Calculated properties

Within r²SCAN, CaAlSi (P63/mmc) is found to have a D_calc of 2.35 g/cc, a formation energy ΔE_cp relative to the most competing phases of 18 meV/atom, an E_coh of 3.87 eV atom⁻¹ and a N(E_F) of 0.34 per eV per atom.
the (001) Rh2BaB2H surface (I4mm) (another cut) was studied in r²SCAN, where its specific surface energy equals 0.93 J/m².
the (102) TlRuLa2 surface (P4/mmm) was studied in r2SCAN+rVV10, where its workfunction equals 2.95 eV.
Within HSE, Hg3Na2S4 (Pbca) is found to have a computed band gap E_g of 2.21 eV.
Ba4Sb2Te (I-42d) was studied in r2SCAN+rVV10, where its volume equals 40.7 Å³/atom.
Within r²SCAN, B4AsP3 (P-43m) is found to have a computed band gap E_g of 1.37 eV.
Ca2PO4I (Pbcm) was studied in r²SCAN, where its net magnetic moment μ equals 0.00 Bohr magnetons per atom.
the (100) WBeO4 surface (I-4) (against: GaAs) was studied in band alignment (HSE06, as a correction to r2SCAN+rVV10), where its ΔE_c relative to GaAs (HSE06, most stable surface) equals 0.22 eV, its HSE06 hole injection barrier from GaAs at the lowest-energy surface equals 4.60 eV and its lower of the HSE06 electron and hole injection barriers from GaAs equals 0.22 eV.
the Σ5(310) grain boundary in copper with segregated niobium was studied in GGA-PBE, where its grain boundary energy per unit area equals -0.202 J/m², its grain-boundary segregation energy E_seg equals -1.40 eV per solute, its Rice–Wang embrittling potency equals -0.862 eV per solute and its segregation energy for the most loosely bound solute equals -1.40 eV.
HgCs (R-3m) was studied in r2SCAN+rVV10, where its formation energy ΔE_cp relative to the most competing phases equals 16 meV/atom and its N(E_F) equals 0.59 per eV per atom.
Li11Ir7Pt4Ga22 (R-3m) was studied in r²SCAN, where its net magnetic moment μ equals 0.00 Bohr magnetons per atom.
Within r²SCAN, Ba2KBr5 (P21/c) is found to have a D_calc of 4.09 g/cc, a formation energy ΔE_cp relative to the most competing phases of 7 meV/atom and an E_coh of 3.85 eV atom⁻¹.
Within VASP (PBE), Si in Ge(001) under Cl at Δμ = −0.05 eV is found to have a clearing chemical potential of -0.716 eV, an average surface stress of -0.123 N/m, a distance to the nearest boundary in the phase diagram of 0.60 eV and a segregation energy (E_segr) of -0.320 eV.
Cu3Au-type ZnPt3 was studied in r²SCAN, where its D_calc equals 18.29 g/cc, its formation energy ΔE_cp relative to the most competing phases equals -5 meV/atom, its E_coh equals 4.99 eV atom⁻¹ and its N(E_F) equals 0.91 per eV per atom.
In the lab, TlCl (Pm-3m) shows a cohesive energy of 2.6 eV per atom. In the lab, TlCl (cubic, Pm-3m) shows a density of 7.004 g/cm³. Within r2SCAN+rVV10, TlCl (Cmcm) is found to have a D_calc of 6.78 g/cc, a formation energy ΔE_cp relative to the most competing phases of 14 meV/atom and an E_coh of 3.03 eV atom⁻¹.
BiRuNb (F-43m) was studied in r2SCAN+rVV10, where its net magnetic moment μ equals 0.00 Bohr magnetons per atom.